Compound; Symmetry; Case; Theory; Remark; Result
Zr₂AgZn; P4/mmm; -; SOGGA; -; "density of states within about 0.2 eV of the Fermi energy 0.946 states/eV per atom; mean Fermi speed 3.577 10⁵ m/s"
Zr2N; I41/amd; -; PBEsol; -; cell volume per atom 16.0 Å³/atom
wurtzite BeS; -; -; HSEsol; -; computed minimum direct band gap 6.162 eV
MgRhPdGa; F4̄3m; -; PBEsol; without LO-TO splitting; highest Γ-point phonon frequency 310 cm^-1
TiCu₂; P6/mmm; -; MACE-MPA-0 (machine-learned potential); -; heat of formation -0.11 eV/atom
BaMoO₄; I4₁/amd; -; r2SCAN; doubtful; hole conductivity effective mass (directional harmonic mean) 2.738 m_0
Hg₃ZnS₃Se; Pm; -; MACE-MPA-0 (machine-learned potential); -; cell volume per atom 26.1 Å³/atom
VCoSi; F-43m; +2.4% biaxial strain in the (001) plane, other dimensions held; MS2; -; computed band-gap energy 0.90 eV
Nb₂Ti₂C₃; R3m; -; r2SCAN+rVV10+SOC; -; density of states within about 0.2 eV of the Fermi energy 0.427 states/eV per atom
ordered In₂.₅Ga₀.₅S₄; I4̄; -; r2SCAN; -; cell volume per atom 23.4 Å³/atom
Ca₆S₅Se; C2/m; -; vdW-DF3-opt2; -; computed band-gap energy 2.17 eV
Cd3WN4; I-42m; -; PBEsol; -; "G_Hill 39.25 GPa; aggregate Young's modulus Y (VRH) 107.0 GPa; C11 170.3 GPa; C12 110.1 GPa; C13 111.2 GPa"